{"formula": "Co3NiP4", "sg": "Pm", "case": "V(Ni)×, 32-site supercell", "xc": "SOGGA", "density of states within about 0.4 eV of the Fermi level [states/eV per atom]": 0.526}
{"formula": "MgIn2SeSTe2", "sg": "P1", "xc": "hybrid DFT (HSE06)", "bulk modulus [GPa]": 27}
{"formula": "Ti4H7F", "sg": "P-43m", "xc": "DFT-PBEsol", "density [g/cm³]": 3.978, "mean distance to the nearest neighbour [Å]": 1.913, "lattice constant a [Å]": 4.495, "mean distance from H to its 4 nearest neighbours [Å]": 1.934, "mean distance from F to its 4 nearest neighbours [Å]": 2.050}
{"formula": "Ti5O2", "case": "(001)-cut slab, approximately 8 Å thick, with V on the outermost Ti sites", "xc": "DFT-PBEsol", "work function [eV]": 3.32}